Calculated properties

Within r2SCAN meta-GGA, polar o-phase HfO₂ with Si replacing 12.5% of the cations plane by plane, in adjacent cation planes normal to its a axis (Hf₂₈Si₄O₆₄ supercell, cell shape and volume relaxed to zero stress) (remark: not checked against measurements) is found to have a B_VRH of 209 GPa and a Hill shear modulus, G_H of 102 GPa.
Within harmonic transition-state theory on rev-vdW-DF2, the dissociation of adsorbed N₂H₄ into adsorbed NH₂NH and H on Mo(110) with 1.7 preadsorbed Cp ligands per nm² (simulation cell of 1.75 nm² in the surface plane) (remark: this method missed its lab check on clean surfaces' barriers; any barrier to entering the layer is left out) is found to have a common logarithm of the reaction probability per surface collision from the gas phase at 300 °C, layer blocking not included of 0.0.
B3-type AlN with Ga at 8.33% cation-site occupancy (fully relaxed, single Al₄₄Ga₄N₄₈ SQS) was studied in r²SCAN+rVV10, where its mean Bader charge on Al atoms equals 2.49 e, its mean Bader charge on Ga atoms equals 1.63 e and its mean Bader charge on N atoms equals -2.42 e.
Within r²SCAN+rVV10, wurtzite AlN with 4.17% Fe on the cation sublattice (zero stress, single Al₄₆Fe₂N₄₈ SQS, monodomain state) (remark: not checked against measurements) is found to have a stress-form piezoelectric constant (e33) of 1.47 C m⁻², a stress-form piezoelectric constant (e31) of -0.59 C m⁻², a stress-form piezoelectric constant (e15) of -0.30 C m⁻² and a thin-film piezoelectric stress constant e31,f (clamped) of -1.01 C m⁻².
Within rev-vdW-DF2//r²SCAN+rVV10, a neutral Ge atom on Si's site in clean Si(001)-(2×1) with a top layer of Sb (2.36 nm² slab cell) (remark: r2SCAN+rVV10 missed its lab check) is found to have a segregation energy from layer 9 to layer 2, negative if favorable of -0.07 eV, a ΔE(9→3) between dimer rows, negative when favorable of -0.04 eV, a segregation energy from the ninth to the fourth atomic layer (between the dimer rows), negative if favourable of -0.04 eV, a segregation energy to the 4th atomic layer from the 9th, under a dimer row (negative = energetically favored) of 0.02 eV and an E_seg(9→6), negative = favourable of 0.00 eV.
the gas-phase ion-pair formation e⁻ + InMe3(OH2) → InMe3⁻ + H2O⁺ + e⁻ was studied in r²SCAN-D4//ωB97X-D3(BJ) (remark: not checked against measurements), where its 0 K thermochemical threshold energy equals 12.43 eV.
a single gas-phase pair of neutral He and Mo atoms (state: lowest found, energy reference: free atoms) was studied in scalar-relativistic CCSD(T) (remark: not checked against measurements), where its interatomic potential at 0.3 Å equals 763.5 eV, its interatomic potential at 0.35 Å equals 545.1 eV, its interatomic potential at 0.4 Å equals 394.0 eV, its interatomic potential at 0.45 Å equals 287.8 eV, its interatomic potential at 0.5 Å equals 212.8 eV and its interatomic potential at 0.6 Å equals 121.5 eV.
A C-on-Si substitution in β-Si₃N₄ (Cs-symmetric defect, net charge 0) was studied in RPBE at r²SCAN's lattice, where its mean separation of the defect's carbon atom from 4 neighbouring nitrogen atoms equals 1.533 Å.
Within LAK on r²SCAN geometries, a Zn atom (neighbours O at 1.93, 1.93, 1.99 and 2.04 Å; nearest metal Zn at 2.69 Å; 2.54 Å from the defect) at interstitial H (charge 0; as H on metal; nearest metals Zn at 1.7 Å, Zn at 2.1 Å, Zn at 2.5 Å, Zn at 2.8 Å and Zn at 3.1 Å) in a-In-Zn-O (cation ratio In:Zn = 1:3) (remark: a learned potential made the glass; the structure isn't a minimum in HSE06; the isotropic part lacks core polarization; this form is never the stable one in HSE06) is found to have an isotropic ⁶⁷Zn hyperfine coupling constant of -8.4 MHz, a smallest-magnitude principal value of the ⁶⁷Zn hyperfine tensor of -7.4 MHz, an intermediate-magnitude principal value of the ⁶⁷Zn hyperfine tensor of -8.3 MHz and a ⁶⁷Zn HFC tensor principal value of greatest magnitude of -9.5 MHz.
Within HSE06-D3(BJ)//r²SCAN+rVV10, the reaction O-[C6H12BO2]* + MoCl5 → O-MoCl4* + [C6H12BO2]Cl at a full inhibitor layer of pinacolborane (bound by HBpin + H* → BC6H12O2* + H2; 2.8 per nm²) on amorphous SiO₂ with 4.1 OH/nm² (lateral cell area: 1.45 nm²) (remark: not checked against measurements; one patch of a glass that a learned potential made; the reference layer relaxed to a lower form; the slab has a lower form) is found to have an apparent barrier (transition state vs. separated reactants) of 1.49 eV, a surface reaction barrier starting from the adsorbed state of 2.24 eV, a reaction energy from the separated reactants to the adsorbed products of 0.68 eV and an E(separated products) − E(separated reactants) of 0.37 eV.
β-NiZrH [Cmcm, No. 63] (r²SCAN geometry, a < c < b setting) was studied in PBEsol + Boltzmann transport with a constant relaxation time (remark: the same calculation in r2SCAN missed its lab check on Hall coefficients for a constant mean free path; so anisotropic that a polycrystal's value can lie far from the mean), where its ordinary R_H at 295 K (H ∥ a, low-field limit, negative if electron-like) equals -0.293 ×10⁻¹⁰ m³/C, its normal Hall coefficient at 295 K (low field along b, negative for n-type conduction) equals 0.293 ×10⁻¹⁰ m³/C, its R_H (ordinary, B → 0, B ∥ c, T = 295 K, negative if electron-like) equals 2.79 ×10⁻¹⁰ m³/C and its 295 K ordinary Hall coeff. (low field, avg. over directions, − for electrons, + for holes) equals 0.930 ×10⁻¹⁰ m³/C.
The reaction F* + aniline → NHPh* + HF on TiN(111) surface with 1 ML of F at the lattice positions of the next N layer (lateral cell area: 0.93 nm²) was studied in rev-vdW-DF2//r²SCAN+rVV10 (remark: r2SCAN+rVV10 missed its lab check on barriers), where its surface reaction barrier starting from the adsorbed state equals 2.41 eV and its apparent barrier (transition state vs. separated reactants) equals 1.96 eV.
half-Heusler CuMgSb (crystal structure from r2SCAN) was studied in DFT (PBEsol), where its ⟨v_F⟩ equals 6.76 ×10⁵ m/s.
Within B2GP-PLYP-D3(BJ)//ωB97X-D3(BJ), the gas-phase dissociative electron attachment e⁻ + SeMeCl → SeMe + Cl⁻ (remark: not checked against measurements) is found to have a 0 K thermochemical threshold energy of -0.97 eV.
the aqueous cleavage of the Si-Ge bond of Si(GeH3)2(OH)-GeH3 (a cluster model of SiGe) by HF2⁻ (3 further explicit waters, etchant at 1 mol/L, associative path) was studied in r²SCAN-D4/SMD//B3LYP-D4 (remark: this method missed its lab check; the change with temperature is unreliable; ωB97M-V's barriers for Ge and SiGe are far above those from measured etch rates), where its log10 of the pseudo-first-order Eyring rate constant per bond in s⁻¹ at 80 °C and 1 mol/L etchant equals 3.3.
One impact of a neutral 50 eV Ar atom on Si(100)-(2×1), with one Br on each dimer atom (incident along the normal, aimed at a point 0.1 Å from the highest atom, which is Br, on a line that passes 0.10 Å from Br 2.1 Å above the top and 0.70 Å from Si at the top, slab at 0 K, depths below the host's highest atom, negative above it) was studied in r²SCAN molecular dynamics (remark: one trajectory, not a mean), where its instantaneous penetration depth of the projectile at 43.5 fs equals -4.44 Å.
Within PBEsol on rescaled r²SCAN geometries, migration of the F interstitial in Sc-Al compound ScAl [Pm-3m, No. 221] (remark: not checked against measurements) is found to have a classical energy barrier to three-dimensional migration (no ZPE) of 1.05 eV and an energy barrier to diffusion in 3D with zero-point vibrational energy from r2SCAN of 1.06 eV.
Within B2GP-PLYP-D3(BJ)//ωB97X-D3(BJ), the gas-phase dissociative ionization e⁻ + MgCpBr → MgBr⁺ + Cp + 2 e⁻ (remark: not checked against measurements) is found to have a 0 K thermochemical threshold energy of 11.22 eV.
Within r2SCAN meta-GGA, an O atom (bonded to 1 Ga and 3 Zn at 1.97 to 2.05 Å) in amorphous In-Ga-Zn oxide (In:Ga:Zn = 1:3:6) (defect-free, quenched sample 4) (remark: such values missed their lab check; a learned potential made the glass) is found to have an electric quadrupole coupling constant C_Q of the O-17 nucleus of 1.48 MHz and an EFG asymmetry parameter η of 0.19.
the gas-phase dissociative electron attachment e⁻ + AsMe2(SMe) → AsMe(SMe) + CH3⁻ was studied in PBE0-D3(BJ)//ωB97X-D3(BJ) (remark: not checked against measurements), where its 0 K thermochemical threshold energy equals 2.58 eV.
Mg migration by the interstitial mechanism in 3C-SiC [F-43m] (path: the lowest for long-range travel, charge +2) was studied in r2SCAN meta-GGA (remark: not checked against measurements), where its lowest eigenvalue of the saddle-point elastic dipole tensor relative to the orientation-averaged ground state (positive for lattice expansion) equals -11.3 eV, its ΔP_2 (ΔP_1 ≤ ΔP_2 ≤ ΔP_3), principal values of the saddle-point elastic dipole minus the orientation-averaged ground-state dipole, positive = expansive equals 9.1 eV and its highest principal value of the activation elastic dipole tensor (saddle point minus orientation-averaged ground state, positive for expansion) equals 9.1 eV.
Within RPBE//rev-vdW-DF2, WO₂I₂* → WOI₂* + O* on W(110) is found to have a reaction barrier measured from the adsorbed reactant of 0.81 eV and a TS energy vs. gas-phase reactant of -2.68 eV.
A Zn atom (bonded to 5 O; 3.07 Å from the defect) at interstitial H (charge -1; as a hydroxyl; nearest metals Zn at 2.3 Å, Zn at 2.4 Å, Ga at 3.0 Å, In at 3.0 Å and Zn at 3.0 Å) in amorphous InGaZnO4 of low density (5.53 g/cm³) was studied in r2SCAN meta-GGA (remark: such values missed their lab check; a learned potential made the glass; metals trap two of the electrons, and in HSE06 such forms are almost never as stable as charge +1; includes a lasting rearrangement of the glass), where its C_Q(⁶⁷Zn) equals 21.9 MHz and its EFG asymmetry parameter η equals 0.57.
Within PBEsol ΔSCF on r²SCAN geometries, an O atom (bonded to 1 Hf at 2.04 Å and 3 Ti at 2.13 to 2.14 Å; 1.2 Å outside the electrode's outer plane that the polarization points towards) in a stack of TiN(111)/Hf₀.₅Zr₀.₅O₂ (orthorhombic)/TiN(111) + 5.6 O/nm² (remark: atoms' shifts narrowly missed their lab check; one small model of the interface; the oxide has a head-to-head domain wall; the shift's zero is unsure by a few tenths of an eV) is found to have an O 1s binding energy shift with respect to the average peak position in orthorhombic Hf₀.₅Zr₀.₅O₂ at 3–5.5 Å from the metal of -0.36 eV, an initial-state part of the O 1s shift (relative to the mean line 3 to 5.5 Å from the metal in the orthorhombic Hf0.5Zr0.5O2) of 0.03 eV and a final-state (screening) part of the O 1s shift (relative to the mean line 3 to 5.5 Å from the metal in the orthorhombic Hf0.5Zr0.5O2) of -0.39 eV.